crystal & space group & system & theory & remark & result \\
\hline
pseudowollastonite (CaSiO3) & C2/c & N on O's site, site 8f at 0.11 0.33 0.12 & r²SCAN with HSE06 band edges & further charges may be stable & transition level above valence band (0/-1) 2.25 eV; transition level below conduction band (0/-1) 4.28 eV \\
scheelite-type strontium chromate(VI) & - & As$_{Cr}$ & r²SCAN with HSE06 band edges & - & transition level above valence band (0/-1) 1.66 eV; transition level below conduction band (0/-1) 2.19 eV \\
orthorhombic lutetium molybdate & - & Mo$_{i}$, in the growth that favours it most & r²SCAN with HSE06 band edges & - & formation energy with Fermi level at valence band top (charge -1) 10.50 eV; formation energy with Fermi level at valence band top (charge -2) 16.25 eV \\
copper cobalt tin selenide (Cu$_{2}$CoSnSe$_{4}$) & I$\bar{4}$2m, #121 & (112) facet, terminated by 0.5 Se (out of 3 Se) over Cu$_{2}$CoSn, from the bulk band edges & r²SCAN & - & ionization energy 4.8 eV \\
RhCu2 & P-3m1 & (0001) surface, ending in Cu over Rh & r²SCAN & - & tensile surface stress averaged over directions 1.5 N/m \\
K$_2$AgSb$_3$O$_9$ & Pn-3, #201 & silver-site holmium, in the growth that favours it most & r²SCAN with HSE06 band edges & further charges may be stable & formation energy with Fermi level in mid gap 1.57 eV \\
Sm$_{2}$CoScO$_{6}$ & P2$_{1}$/c, #14 & Co$_{Sc}$ & r²SCAN with HSE06 band edges & - & unpaired electrons (charge -1) 3; unpaired electrons (charge -2) 2 \\
AuCu3-type NpPd$_{3}$ & - & (111) facet, terminated by NpPd$_{3}$ over NpPd$_{3}$ & r²SCAN & - & tensile surface stress averaged over directions 2.0 N/m \\
zinc blende Si$_{0.5}$Ge$_{0.5}$ & F$\bar{4}$3m, #216 & nearest-neighbor C$_{Si}$–O$_{i}$ pair, an ordered alloy & HSE & C_Si–O_i(0) can rearrange into a lower defect; C_Si(0) can rearrange into a lower defect & binding energy (positive if they attract) (Fermi level at the valence band's top) 0.46 eV; binding energy (positive if they attract) (Fermi level at mid-gap) 0.46 eV; binding energy (positive if they attract) (Fermi level at the conduction band's bottom) 0.46 eV; binding energy (positive if they attract) (between neutral defects) 0.46 eV \\
Ba2Ge2Te5 & Pna21 & self-trapped electron & r²SCAN+rVV10 & no self-trapped carrier was found & trapping energy 0.00 eV \\
AgAlTeSe & I212121 & interstitial H & r²SCAN+rVV10 with HSE06 band edges & - & transition level above valence band (+1/-1) 1.05 eV; transition level below conduction band (+1/-1) 1.01 eV \\
lanthanum silver oxysulfide (LaAgOS) & P4/nmm, #129 & (001) facet, terminated by a half layer of Ag over S & r²SCAN & - & outer atoms move out from slab middle (Ag) -0.69 Å \\
hexagonal trilithium phosphide & P6$_{3}$/mmc, #194 & Cu$_{Li}$, site 2b at 0 0 0.25, in the growth that favours it most & r²SCAN with HSE06 band edges & - & formation energy with Fermi level in mid gap 0.16 eV \\
CsCl-type RuSi & Pm-3m & Ru and Si on each other's sites, charge: 0 & r²SCAN & - & energy to exchange two nearby atoms 3.76 eV \\
Ba3MgNb2O9 & P-3m1 & neutral Nb vacancy, Nb-rich & r²SCAN & - & unrelaxed formation energy 19.07 eV; change of net moment 1 μB \\
rubidium dihydrogen phosphite (RbH$_{2}$PO$_{3}$) & P2$_{1}$/c, #14 & Ca$_{Rb}$, site 4e at 0.05 0.02 0.23 & r²SCAN with HSE06 band edges & - & transition level above valence band (+1/-1) 5.97 eV; transition level below conduction band (+1/-1) 2.13 eV \\
Sr$_{2}$ZnBiP & P2$_{1}$/m, #11 & Li$_{Sr}$, site 2e at 0.19 0.25 0.39, in the growth that favours it most & r²SCAN+rVV10 with HSE06 band edges & - & formation energy with Fermi level at valence band top (charge 0) 1.48 eV; formation energy with Fermi level at valence band top (charge -1) 1.49 eV \\
BaYCuS$_{3}$ & Cmcm, #63 & V$_{Cu}^{0}$, Cu-rich & r²SCAN & - & formation energy 1.1 eV \\
PbSnTe$_{2}$ & R3m, #160 & (10$\bar{1}$4) facet, terminated by Sn over Te, from the bulk band edges & r²SCAN+rVV10 & - & ionization energy 4.2 eV \\
Sc$_{2}$CrB$_{6}$ & Pbam, #55 & (010) facet, terminated by a half layer of B over a half layer of B and B & r²SCAN & - & moment within spheres of topmost atoms (Cr) 1.18 μB \\
AgGaTe2 & P-4m2 & - & r²SCAN+rVV10 & - & nearest neighbours (Ga–Te) 2.65 Å; nearest neighbours (Ag–Te) 2.75 Å \\
2H-MoS2 & P63/mmc & O on S's site next to Re on Mo's site & HSE & - & net spin moment (charge +1) 0 μB; net spin moment (charge 0) 1 μB \\
Pt$_{5}$SnP & P4/mmm, #123 & (100) facet, terminated by a half layer of Pt$_{2}$Sn over Pt$_{3}$P & r²SCAN & - & outer atoms move out from slab middle (Pt) -0.26 Å; outer atoms move out from slab middle (Sn) -0.20 Å \\
Ti3Mn2RuSi3 & Amm2 & (011) surface, ending in Ti over Si and Mn & r²SCAN & - & work function 3.9 eV \\
palmierite-type Ba$_{3}$Nb$_{2}$O$_{8}$ & - & (0001) facet, terminated by Ba over 3 O, from the bulk band edges & r²SCAN & - & electron affinity -0.5 eV \\
ordered BeSn$_{0.5}$Ge$_{0.5}$P$_{2}$ & I$\bar{4}$, #82 & V$_{Be}$, site 2c at 0 0.5 0.25 & r²SCAN with HSE06 band edges & further charges may be stable & zero phonon line (electron capture at charge -1) 0.85 eV; relaxation energy (electron capture at charge -1) 0.18 eV; mean phonon energy (electron capture at charge -1) 39 meV; lower bound on the Huang Rhys factor (electron capture at charge -1) 4.5; classical barrier to nonradiative capture (electron capture at charge -1) 0.64 eV; emission peak if radiative (electron capture at charge -1) 0.68 eV \\
Ba$_{2}$Ti$_{6}$O$_{13}$ & C2/m, #12 & (100) facet, terminated by Ba over O, from the bulk band edges & r²SCAN+U & - & electron affinity 2.2 eV \\
germanium(IV) oxide (GeO$_{2}$) & - & migration of the F$_{O}$–V$_{O}$ pair, α-quartz, 3+ charge state & HSE & The guest and the vacancy have formal charges of one sign, so they may repel, and be kept together only by the definition; In r2SCAN a form with the empty site further from the guest, or the host further rearranged, lies up to 0.2 eV below the lowest compact form; this method missed its lab check & migration barrier (along [0 0 1]) 2.40 eV \\
SrAlO(BO$_{3}$) & Pccn, #56 & (010) facet, terminated by O over Sr, O and B & r²SCAN & - & computed gap at face 4.83 eV \\
Y6SeO12 & R-3 & Zr on Y's site, in equilibrium with the phases into which the crystal would decompose & r²SCAN with HSE06 band edges & further charges may be stable & formation energy with Fermi level at valence band top (charge +1) -1.45 eV \\
CuAlTeS & Cc & N on Te's site & HSE & - & transition level above valence band (0/-1) 0.07 eV; transition level below conduction band (0/-1) 2.41 eV \\
DyCd3 & Cmcm & (001) surface, ending in DyCd3 over DyCd3 & r²SCAN & - & outer atoms move out from slab middle (Dy) -0.06 Å; outer atoms move out from slab middle (Cd) 0.12 Å \\